Calculated properties

crystal & system & theory & remark & quadrupole coupling C_Q of ¹⁷O [MHz] \\
\hline
a-InZnO (In:Zn = 5:1) & O atom (bonded to 3 In and 1 Zn at 1.93 to 2.31 Å), no defects, quench #7 & LAK on r²SCAN geometries & such values missed their lab check; a learned potential made the glass & 1.26 \\